formula & symmetry & theory & remark & result \\
\hline
monoclinic praseodymium diarsenide & P21/c & r²SCAN & 4f levels left out & gap slope with pressure -14.2 meV/GPa; theoretical gap slope with log volume 0.99 eV; theoretical least direct gap slope with log volume 0.92 eV; hydrostatic bulk modulus 69.7 GPa \\
triclinic Sn2Cr3Fe3Li4O16 & P1 & r²SCAN+U & - & formation energy -2.03 eV per atom \\